Computed values

Compound  Symmetry  Functional  Effective mass of electrons at an angle of 4° to the crystallographic c axis [m0]  b-axis electron effective mass [m0]  Effective mass of electrons at an angle of 4° to the normal of the (100) plane [m0]
SrMgSi2O6  C2/c, no. 15  r2SCAN  0.47  0.49  0.51